Calculated properties

HSE06 + spin-orbit coupling predicts that an Al$_{0.25}$In$_{0.75}$As/Al$_{0.8125}$In$_{0.1875}$As heterostructure, pseudomorphic on InP(001) has a CBM of the second layer relative to the first layer of 0.601 eV, a VBM of the first layer relative to the second layer of 0.274 eV, a calculated bandgap of the first layer of 0.878 eV and a calculated bandgap of the second layer of 1.75 eV.
HSE06 + spin-orbit coupling gives a Ge/Ge$_{0.71875}$Si$_{0.28125}$ heterostructure, pseudomorphic on Si$_{0.1875}$Ge$_{0.8125}$(110) a CBM of the second layer relative to the first layer of 0.0233 eV, a VBM of the first layer relative to the second layer of 0.263 eV, a calculated bandgap of the first layer of 0.662 eV and a calculated bandgap of the second layer of 0.949 eV.
HSE06 + spin-orbit coupling predicts that an Al$_{0.6875}$Ga$_{0.3125}$As$_{0.75}$P$_{0.25}$/AlP$_{0.375}$As$_{0.625}$ heterostructure, pseudomorphic on GaAs(110) has a CBM of the second layer relative to the first layer of -0.207 eV, a VBM of the first layer relative to the second layer of 0.231 eV, a calculated bandgap of the first layer of 1.96 eV and a calculated bandgap of the second layer of 1.99 eV.
HSE06 + spin-orbit coupling gives a GaN/Ga$_{0.5}$Al$_{0.5}$N heterostructure, pseudomorphic on AlN(0001) a CBM of the second layer relative to the first layer of 0.598 eV, a calculated bandgap of the first layer of 3.32 eV and a calculated bandgap of the second layer of 4.37 eV.
HSE06 + spin-orbit coupling predicts that a GaSb/InSb$_{0.0625}$As$_{0.9375}$ heterostructure, pseudomorphic on GaSb(001) has a CBM of the second layer relative to the first layer of -0.877 eV, a VBM of the first layer relative to the second layer of 0.496 eV, a calculated bandgap of the first layer of 0.589 eV and a calculated bandgap of the second layer of 0.208 eV.
HSE06 + spin-orbit coupling predicts that a ZnSe/Zn$_{0.4375}$Mg$_{0.5625}$S$_{0.6875}$Te$_{0.3125}$ heterostructure, pseudomorphic on Zn$_{0.4375}$Mg$_{0.5625}$S$_{0.6875}$Te$_{0.3125}$(110) has a CBM of the second layer relative to the first layer of 0.434 eV, a VBM of the first layer relative to the second layer of -0.0392 eV, a calculated bandgap of the first layer of 2.09 eV and a calculated bandgap of the second layer of 2.48 eV.
HSE06 + spin-orbit coupling gives Si0.71875Ge0.28125/Si0.15625Ge0.84375 on Ge(001) a CBM of the second layer relative to the first layer of 0.575 eV, a VBM of the first layer relative to the second layer of -0.287 eV, a calculated bandgap of the first layer of 0.556 eV and a calculated bandgap of the second layer of 0.844 eV.
HSE06 + spin-orbit coupling gives an In$_{0.25}$Ga$_{0.75}$As$_{0.0625}$P$_{0.9375}$/In$_{0.25}$Al$_{0.75}$As$_{0.1875}$P$_{0.8125}$ heterostructure, pseudomorphic on In$_{0.125}$Al$_{0.875}$As(110) a CBM of the second layer relative to the first layer of 0.0662 eV, a VBM of the first layer relative to the second layer of 0.360 eV, a calculated bandgap of the first layer of 1.61 eV and a calculated bandgap of the second layer of 2.04 eV.
a dielectric-dependent hybrid + spin-orbit coupling predicts that a SrHfO$_{3}$/SrHf$_{0.25}$Zr$_{0.75}$O$_{3}$ heterostructure, pseudomorphic on Ca$_{0.5}$Pb$_{0.5}$HfO$_{3}$(001) (remark: this method failed a lab check: barrier for electrons) has a CBM of the second layer relative to the first layer of -0.409 eV.
HSE06 + spin-orbit coupling predicts that InAs0.4375P0.5625/InAs on InAs0.4375P0.5625(001) has a CBM of the second layer relative to the first layer of -0.264 eV, a VBM of the first layer relative to the second layer of -0.296 eV, a calculated bandgap of the first layer of 0.876 eV and a calculated bandgap of the second layer of 0.316 eV.
a dielectric-dependent hybrid + spin-orbit coupling gives a LaScO3/CaTi0.25Zr0.75O3 heterostructure, pseudomorphic on CaTi0.25Zr0.75O3(001) (remark: this method failed a lab check: barrier for electrons) a CBM of the second layer relative to the first layer of -1.58 eV.
a dielectric-dependent hybrid + spin-orbit coupling gives a SrTiO$_{3}$/KNbO$_{3}$ heterostructure, pseudomorphic on KNbO$_{3}$(001) (remark: this method failed a lab check: barrier for electrons) a CBM of the second layer relative to the first layer of -0.635 eV.
HSE06 + spin-orbit coupling gives MgTe/AlSb on In0.375Al0.625Sb(110) (remark: this method failed a lab check: barrier for electrons) a CBM of the second layer relative to the first layer of -0.337 eV.
HSE06 + spin-orbit coupling predicts that a Ge/In$_{0.3125}$Al$_{0.6875}$As$_{0.375}$P$_{0.625}$ heterostructure, pseudomorphic on GaAs(110) (remark: this method failed a lab check: barrier for electrons) has a CBM of the second layer relative to the first layer of 0.0565 eV.
HSE06 + spin-orbit coupling predicts that Si0.75Ge0.15625Sn0.09375/Si on Si(001) has a CBM of the second layer relative to the first layer of -0.0168 eV, a VBM of the first layer relative to the second layer of 0.543 eV, a calculated bandgap of the first layer of 0.597 eV and a calculated bandgap of the second layer of 1.12 eV.
HSE06 + spin-orbit coupling predicts that an In$_{0.5}$Ga$_{0.5}$As$_{0.4375}$P$_{0.5625}$/InP heterostructure, pseudomorphic on InP(001) has a CBM of the second layer relative to the first layer of 0.0172 eV, a VBM of the first layer relative to the second layer of 0.307 eV, a calculated bandgap of the first layer of 1.06 eV and a calculated bandgap of the second layer of 1.38 eV.